Calculations on palladium [No. 225] with r²SCAN yield an electronic density of states near the Fermi level (within about 0.2 eV) of 2.059 states/eV per atom, a ⟨vF⟩ of 2.914 10⁵ m/s, a Voigt–Reuss–Hill shear modulus of 39.68 GPa, a Hill Young's modulus EH of 111.1 GPa, a C11 of 214.4 GPa and a C12 of 171.6 GPa. When it is measured, the shear modulus is 43 GPa (polycrystal, coarse-grained, fully dense), the Young's modulus is 124 GPa (fcc), the C11 is 227.1 GPa (cubic, single crystal) and the C12 is 177.1 GPa (single crystal, 293 K, ultrasonic). With PBE, we obtain for SrCaVO₄ [No. 107] (sheared by +6.75% between the [001] and [110] axes) an electronic density of states near the Fermi level (within about 0.2 eV) of 0.318 states/eV per atom, a spin polarisation of the electronic states near the Fermi level of 82.83 %, a largest atomic spin magnetic moment of 0.619 μB, a total energy per atom referenced to zero strain of 12.69 meV atom⁻¹ and a τ_shear of 4.787 GPa. Calculations on beta-MgPd₃ [No. 221] with r2SCAN+rVV10 yield an electronic density of states near the Fermi level (within about 0.2 eV) of 0.895 states/eV per atom and a ⟨vF⟩ of 3.322 10⁵ m/s. With rev-vdW-DF2, we obtain for CdZnPBr [No. 160] (fixed MnZnPBr cell) an electronic density of states near the Fermi level (within about 0.2 eV) of 0.163 states/eV per atom and a ⟨vF⟩ of 5.686 10⁵ m/s. With LDA, we obtain for TiIr₄Al [No. 216] (fixed TiCo₄Al cell) an electronic density of states near the Fermi level (within about 0.2 eV) of 0.545 states/eV per atom. With PBEsol, we obtain for Ni₂GaSb [No. 31] (+1.2% [001] uniaxial strain) an electronic density of states near the Fermi level (within about 0.2 eV) of 0.322 states/eV per atom, a total energy per atom referenced to zero strain of 0.422 meV atom⁻¹ and a longitudinal stress in uniaxial tension (+) or compression (−) of 0.943 GPa. With rSCAN, we obtain for RhCo [No. 187] ((10-10) biaxial strain, ε = +2.4%) an electronic density of states near the Fermi level (within about 0.2 eV) of 0.829 states/eV per atom, a ⟨vF⟩ of 4.421 10⁵ m/s, a spin polarisation of the electronic states near the Fermi level of -51.82 % and a largest atomic spin magnetic moment of 2.107 μB. Calculations on CuPbP2 [I-42d] with PBEsol yield an electronic density of states near the Fermi level (within about 0.2 eV) of 0.507 states/eV per atom.